DFT results

compound & symmetry & system & theory & remark & E$_{form}$ [eV] \\
\hline
MnNi14Sn & P4/mmm & neutral O interstitial, 32-atom cell, from the pure elements & r2SCAN & doubtful & 0.66 \\
monoclinic Mg$_{2}$Cd$_{2}$Se$_{3}$Te & Cm, monoclinic & neutral selenium vacancy (VSe) (next to 3 Cd and 1 Mg), 32-atom cell, μ$_{i}$ = μ$_{i}$(pure element) & HSE06 & - & 3.34 \\
trigonal Ni$_{6}$AuAg$_{3}$In$_{2}$ intermetallic & P3m1, trigonal & neutral gold self-interstitial (Au$_\text{i}$), 36-atom cell, μ$_{i}$ = μ$_{i}$(pure element) & r2SCAN+SOC & - & -0.52 \\
triclinic CdHg$_{5}$S$_{6}$ (cadmium mercury sulfide) & P1, triclinic & neutral mercury-on-sulfur antisite defect (HgS) (next to 2 Hg), 24-atom cell, μ$_{i}$ = μ$_{i}$(pure element) & HSE06+D3(BJ) & doubtful: it includes the strain energy of another functional's geometry & 2.14 \\
cubic Rh$_{2}$CuGe (rhodium copper germanide) & Fm$\bar{3}$m, cubic & neutral germanium vacancy (VGe), 32-atom cell, μ$_{i}$ = μ$_{i}$(pure element) & LDA & doubtful: it includes the strain energy of another functional's geometry & 4.22 \\
tetragonal CaAu$_{6}$Ge$_{2}$ (calcium gold germanide) & P4/mmm, tetragonal & neutral calcium self-interstitial (Ca$_\text{i}$), 36-atom cell, μ$_{i}$ = μ$_{i}$(pure element) & N12 & doubtful: it includes the strain energy of another functional's geometry & 0.15 \\
orthorhombic Sr$_{5}$Cu$_{3}$ intermetallic & Fmmm, orthorhombic & neutral strontium vacancy (VSr) (4-fold site), copper-rich, 32 atoms/cell & SOGGA11 & doubtful: it includes the strain energy of another functional's geometry & -0.29 \\
cubic HfFe$_{4}$Al intermetallic & F$\bar{4}$3m, cubic & neutral hafnium-on-aluminum antisite defect (HfAl), 24-atom cell, μ$_{i}$ = μ$_{i}$(pure element) & SevenNet-l3i5 (machine-learned potential) & - & -0.33 \\
hexagonal Au$_{2}$Ga$_{2}$Sb (gold gallium antimonide) & P6$_{3}$/mmc, hexagonal & neutral gold-on-antimony antisite defect (AuSb), 30-atom cell, μ$_{i}$ = μ$_{i}$(pure element) & PBEsol & - & 0.22 \\
PbBi2SnO6 & R-3 & neutral Sn-on-Bi antisite, 40-atom cell, from the pure elements & HSE06 & doubtful: it includes the strain energy of another functional's geometry & 0.17 \\
trigonal MgPb$_{3}$Sn$_{2}$Se$_{6}$ (magnesium lead tin selenide) & P3m1, trigonal & neutral lead-on-selenium antisite defect (PbSe) (site 6 of 6), 36-atom cell, μ$_{i}$ = μ$_{i}$(pure element) & LDA & doubtful: it includes the strain energy of another functional's geometry & 3.13 \\
Ga3Al3N5P & Cm & neutral Ga vacancy (site 3 of 3), 36-atom cell, from the pure elements & r2SCAN & - & 6.15 \\
LiBa5Nb4O15 & R-3m & neutral Nb interstitial, 25-atom cell, from the pure elements & SevenNet-0 (machine-learned potential) & - & 3.63 \\
tetragonal BaCa$_{2}$Ti$_{2}$H$_{14}$ (barium calcium titanium hydride) & I4/mmm, tetragonal & neutral hydrogen vacancy (VH) (2-fold site), 38-atom cell, μ$_{i}$ = μ$_{i}$(pure element) & PET-OMat-S (machine-learned potential) & - & 0.38 \\
ScSeCl & - & neutral Cl-on-Se antisite in a sheet, 36-atom cell, from the pure elements & r2SCAN+D3(BJ)-ATM & doubtful: it includes the strain energy of another functional's geometry & -0.14 \\
tetragonal Ba$_{2}$In$_{3}$Ga$_{4}$Sn intermetallic & P$\bar{4}$m2, tetragonal & neutral gallium vacancy (VGa) (site 3 of 3), 30-atom cell, μ$_{i}$ = μ$_{i}$(pure element) & PET-OMat-S (machine-learned potential) & - & 0.57 \\
TaSn2Pt2Se10 & P-3m1 & neutral F interstitial, 45-atom cell, from the pure elements & BEEF-vdW & doubtful: it includes the strain energy of another functional's geometry & -2.35 \\
trigonal Zr$_{6}$RhAs$_{2}$ (zirconium rhodium arsenide) & P31m, trigonal & neutral zirconium vacancy (VZr) (14-fold site), 27-atom cell, μ$_{i}$ = μ$_{i}$(pure element) & r2SCAN & - & 2.42 \\
Sn3Ge2SiN8 & R3m & neutral Ge vacancy (6-fold site), 56-atom cell, from the pure elements & MACE-MPA-0 (machine-learned potential) & - & 2.46 \\
trigonal Zr$_{2}$TiNb$_{3}$N$_{6}$ (zirconium titanium niobium nitride) & P3m1, trigonal & neutral nitrogen vacancy (VN) (site 5 of 6), 48-atom cell, μ$_{i}$ = μ$_{i}$(pure element) & PBEsol & - & 2.89 \\
monoclinic In$_{7}$GaTe$_{8}$ (indium gallium telluride) & C2, monoclinic & neutral gallium self-interstitial (Ga$_\text{i}$), 32-atom cell, μ$_{i}$ = μ$_{i}$(pure element) & MACE-MPA-0 (machine-learned potential) & - & 0.48 \\
monoclinic Mo$_{3}$Cu$_{4}$Al$_{4}$ intermetallic & Cm, monoclinic & neutral copper vacancy (VCu) (site 1 of 4), 33-atom cell, μ$_{i}$ = μ$_{i}$(pure element) & HSE06 & doubtful: it includes the strain energy of another functional's geometry & 1.61 \\
CuCrO2 & Cmcm & neutral Cr vacancy, 32-atom cell, from the pure elements & PBEsol & - & 3.89 \\
tetragonal FePtCu$_{2}$ intermetallic & P4mm, tetragonal & neutral platinum vacancy (VPt), 32-atom cell, μ$_{i}$ = μ$_{i}$(pure element) & SevenNet-l3i5 (machine-learned potential) & doubtful: it relaxed to a cell whose proportions differ from the given one's by over 8% & 1.65 \\